a-InGaZnO (In:Ga:Zn = 1:1:2), O atom (neighbours Ga at 1.87 Å (which has 4 O), Zn at 1.95 Å (4 O), Zn at 2.06 Å (4 O), Zn at 2.31 Å (4 O); 2.41 Å from the defect) at interstitial H (charge 0; as H on metal; nearest metals Zn at 1.7 Å, In at 2.2 Å, Zn at 2.4 Å, Zn at 2.6 Å and Zn at 3.2 Å) / DFT-r2SCAN (remark: a learned potential made the glass; the structure isn't a minimum in HSE06; this form is never the stable one in HSE06) / isotropic ¹⁷O hyperfine coupling -45.8 MHz / principal ¹⁷O hyperfine value (smallest in size) -24.8 MHz / principal ¹⁷O hyperfine value (middle in size) -25.0 MHz / principal ¹⁷O hyperfine value (largest in size) -87.7 MHz
bare (110)-oriented molybdenum surface, adsorbed product of the step MoCl5 → MoCl4* + Cl*, adsorption density 0.89 nm⁻² / r²SCAN on r²SCAN+rVV10 geometries (remark: the product may have lower forms) / work function with the adsorbate 4.43 eV
In$_2$O$_3$ in the amorphous state, In atom (bonded to 6 O at 2.05 to 2.47 Å), defect-free, melt-quenched sample 1 / HSE06 on r²SCAN geometries (remark: such values missed their lab check, which had only other elements; a learned potential made the glass) / quadrupole coupling C_Q of ¹¹⁵In 217 MHz
the aqueous cleavage of the Si-C bond of Si(OSiH3)(OH)2-CH3 (a cluster model of a low-k organosilicate) by OH⁻, 3 further explicit waters, etchant at 1 mol/L, associative path / ωB97M-V/SMD//B3LYP-D4 (remark: this method missed its lab check; B3LYP-D4 and ωB97M-V disagree, so the saddle may be misplaced) / Gibbs energy barrier at 25 °C (largest rise from the reactants or any minimum reached first) 125.5 kJ/mol / log10 of the Eyring rate per bond in s⁻¹ (25 °C, 1 mol/L of etchant) -9.2 / log10 of the second-order Eyring rate constant per bond in L mol⁻¹ s⁻¹ (25 °C, dilute limit) -8.1
amorphous HfO$_2$ with 6.7 OH/nm², reaction [C4H9S]* + Ru(tmm)(CO)3 → [C4H9S]Ru(tmm)(CO)2* + CO (Ru(tmm)(CO)3 = tricarbonyl(trimethylenemethane)ruthenium) at a full inhibitor layer of butanethiol (bound by BuSH + OH* → C4H9S* + H2O; 3.3 per nm²), in-plane cell area 1.19 nm² / HSE06-D3(BJ)//r²SCAN+rVV10 (remark: not checked against measurements; one patch of a glass that a learned potential made) / reaction energy (from the separated reactants to the adsorbed products) 0.19 eV / reaction energy (from the separated reactants to the separated products) 0.20 eV
reaction Sc(MeCp)3(g) + 3/2 [AlI3]2(g) + 3 H2(g) → Al3Sc(s) + 3 cyclo[C(CH2)CHCHCHCH](g) + 9 HI(g) / RPBE//rev-vdW-DF2 (remark: this method missed its lab check, putting depositions too far uphill) / electronic reaction energy 13.31 eV / reaction free energy with each gas at 1 bar (200 °C) 7.93 eV / reaction free energy with each gas at 1 bar (300 °C) 6.98 eV / reaction free energy with each gas at 1 bar (400 °C) 6.04 eV
bare α-Al2O3(0001), surface Al atom (bonded to 3 O, and to N of the adsorbate; 0.4 Å above the adsorbate-free surface's top heavy atom) beside reacted trisilylamine (split into H8NSi3 (on Al and O) and H (on Al)), coverage 0.73 per nm² / r²SCAN ΔSCF on r²SCAN+rVV10 geometries (remark: its lab check passed, but had no case like this; its calibration, in a metal, may not carry over; other products may be lower) / core-level Al 2p3/2 binding energy (from the vacuum level of the adsorbate-free surface, calibrated to one measured line) 78.52 eV
gaseous Zr(OtBu)3, name: tris(tert-butoxo)zirconium / binary-encounter-Bethe (BEB) theory on Hartree-Fock orbitals with an ωB97M-V threshold (remark: not checked against measurements; Hartree-Fock's electronic state may differ from DFT's) / electron-impact ionization rate coefficient (Maxwellian electrons, kT = 2 eV) 1.6e-15 m³/s / electron-impact ionization rate coefficient (Maxwellian electrons, kT = 3 eV) 8.5e-15 m³/s / electron-impact ionization rate coefficient (Maxwellian electrons, kT = 5 eV) 4.9e-14 m³/s / electron-impact ionization rate coefficient (Maxwellian electrons, kT = 10 eV) 2.6e-13 m³/s
the reaction CH3OH* → CH3O* + H* on Pt(111) / rev-vdW-DF2 (remark: not checked against measurements) / reaction energy (each species adsorbed separately) 0.49 eV
Ce-doped tetragonal ZrO$_2$ (P42/nmc) with 6.25% of the cation sites substituted, epitaxially strained to the (111) plane of the polar phase at +1% biaxial strain, in its own lowest-energy orientation, single Zr$_{30}$Ce$_2$O$_{64}$ SQS / r²SCAN+rVV10 (remark: not checked against measurements) / shortest edge of the pseudocubic cell 5.118 Å / middle edge of the pseudocubic cell 5.123 Å / longest edge of the pseudocubic cell 5.248 Å
a-InGaZnO (In:Ga:Zn = 1:2:1), In atom (bonded to 6 O at 2.07 to 2.33 Å), defect-free, melt-quenched sample 1 / DFT-r2SCAN (remark: such values missed their lab check, which had only other elements; a learned potential made the glass; the sign means little, as η is near 1) / quadrupole coupling C_Q of ¹¹⁵In 163 MHz / field-gradient asymmetry η 0.91
Al in place of Hf paired with a vacancy of O at the 180° domain wall on (100) in polar orthorhombic (Pca21) HfO2, with the tetragonal pattern reversed and the polar layers in register, charge +1, defect at (0, 0, 0) and (-0.25, -0.25, -0.25) of the non-polar parent's cell, 3-fold O site, one defect per 51 Å² of wall, wall moving with oxygen crossing the cation plane / r²SCAN+rVV10 (remark: not checked against measurements) / barrier for the same area of wall without the defect 0.097 eV
a-InGaZnO (In:Ga:Zn = 1:3:6), O atom (bonded to 1 In, 1 Ga and 2 Zn; 3.09 Å from the defect) at an O vacancy (charge +2; the missing O was bonded to 1 In and 2 Zn; nearest metals In at 2.3 Å, Zn at 2.6 Å, Zn at 2.9 Å, Zn at 2.9 Å and Zn at 3.1 Å) / HSE06 on r²SCAN geometries (remark: such values missed their lab check; a learned potential made the glass) / quadrupole coupling C_Q of ¹⁷O -3.25 MHz
amorphous SiO2 with 4.1 OH per nm², reaction O-SiCl3* + H2O → O-SiCl2(OH)* + HCl (co-reactant's ligand exchange; following O-H* + SiCl4 → O-SiCl3* + HCl; the grafted Si is bonded to one O of the surface), 1.45 nm² cell / HSE06-D3(BJ)//r²SCAN+rVV10 (remark: r2SCAN+rVV10 missed its lab check on barriers; a higher saddle may lie on the way; one patch of a glass that a learned potential made) / activation barrier (from the adsorbed state) 0.86 eV / transition-state energy (relative to the separated reactants) 0.34 eV / reverse barrier (from the adsorbed products) 0.69 eV
[Hf(HPO$_4$)(H$_2$PO$_4$)(OH)(H$_2$O)$_3$] in water, pentagonal bipyramidal, singlet, ligand bound by 3 phosphoryl O, protonated at phosphoryl O ×3; ligand, in any protonation state: phosphate / ωB97M-V/SMD//B3LYP-D4 with no outer waters / intrinsic atomic orbital charge on Hf 1.69 e / intrinsic atomic orbital charge on the H2PO4 ligand -0.61 e / intrinsic atomic orbital charge on the HPO4 ligand -1.36 e / mean intrinsic atomic orbital charge per water ligand 0.22 e / intrinsic atomic orbital charge on the hydroxide ligand -0.38 e / intrinsic atomic orbital charge on the most positive H 0.447 e
the aqueous conversion of [Ti(H2O)7]⁴⁺ (capped trigonal prismatic, singlet) to [Ti(H2O)8]⁴⁺ (square antiprismatic, singlet), balanced by liquid water / ωB97M-V/SMD//B3LYP-D4 with 12 explicit outer waters and a learned potential's vibrations (remark: not checked against measurements; unsure by about 10 kJ/mol) / standard Gibbs energy change at 25 °C 31.0 kJ/mol
gas-phase reaction Sn(OMe)2 → Sn(OMe) + OMe / PBE0-D3(BJ) / Sn-O distance to the leaving ligand in the reactant 1.986 Å / total Wiberg-Mayer bond order to the leaving ligand 0.81 / relaxed force constant of the bond that breaks 283 N/m / Bader charge on the leaving ligand in the reactant -0.66 e / electronic dissociation energy to unrelaxed fragments 348 kJ/mol
Ga-Zn-O in the amorphous phase (Ga:Zn at. ratio 5:1), O atom (of a hydroxyl; neighbours Ga at 1.88 Å (which has 4 O), Ga at 2.00 Å (5 O); H at 0.975 Å; 0.97 Å from the defect) at interstitial H (charge -1; as a hydroxyl; nearest metals Ga at 2.4 Å, Ga at 2.6 Å, Ga at 2.6 Å, Ga at 2.8 Å and Zn at 2.8 Å) / HSE06 ΔSCF on r²SCAN geometries (remark: a learned potential made the glass; it may ionize in a larger cell; metals trap two of the electrons, and in HSE06 such forms are almost never as stable as charge +1; includes a lasting rearrangement of the glass; without the cell's charged background, about 0.2 eV higher per unit of positive charge) / core-level O 1s binding-energy shift (relative to its element's mean in the defect-free film) 1.58 eV
Ge(111), with one H on each top Ge atom, after replacing 2.4 H per nm² by I, reaction H(surface) + HI(g) → I(surface) + H2(g), 1.25 nm² cell / HSE06//r²SCAN+rVV10 (remark: r2SCAN+rVV10 missed its lab check on metals) / mean reaction energy (from zero up to this coverage) -0.81 eV / mean reaction energy (from 0.8 per nm² up to this coverage) -0.80 eV
Pt(100) substrate with a pseudomorphic Cu coating / r²SCAN+rVV10 (remark: this method missed its lab check on wetting) / energy per atom to add monolayer 1 from the unstrained bulk metal (negative if it wets) -0.38 eV / change in surface energy from the first monolayer, against the bulk metal -0.80 J/m² / binding energy per atom of the first monolayer against free atoms (positive if bound) 4.52 eV / energy per atom to bury the first monolayer under the substrate's top layer 0.06 eV
N_O in amorphous Ga-Zn oxide (Ga:Zn = 1:1), O site originally coordinated by two Ga at 1.83 and 1.84 Å and one Zn at 1.98 Å / DFT-r2SCAN (remark: a learned potential made the glass; not checked against measurements, and a related check on crystals missed; a single hole may be bound too weakly; one site in one model; the holes would rather be in the valence band) / effective correlation energy U 1.38 eV
RuO_ads → Ru_ads + O_ads on the (0001) surface of ruthenium / optB88-vdW//rev-vdW-DF2 (remark: the same calculation in rev-vdW-DF2 missed its lab check) / activation barrier from the adsorbed reactant 0.33 eV
Si(100)-(2×1), with one H on each dimer atom, reaction Si-H* + SiHCl3 → Si-Cl* + SiH2Cl2, 1.18 nm² cell, gas at 10 Pa / transition-state theory on r²SCAN+rVV10 (remark: this method missed its lab check on sticking probabilities) / log10 of the net rate per site in s⁻¹, ignoring competing reactions (150 °C) -15.5 / log10 of the net rate per site in s⁻¹, ignoring competing reactions (250 °C) -12.5 / log10 of the net rate per site in s⁻¹, ignoring competing reactions (350 °C) -10.4 / log10 of the net rate per site in s⁻¹, ignoring competing reactions (450 °C) -8.8
the reaction WBr5* → WBr4* + Br* on Si-terminated tetragonal WSi2(112) / harmonic transition-state theory on RPBE//rev-vdW-DF2 (remark: the surface itself rearranges; the barrier may be too low, as DFT didn't follow the whole path) / log10 of the backward rate constant in s⁻¹ (300 °C, per site at unit coverages) 6.5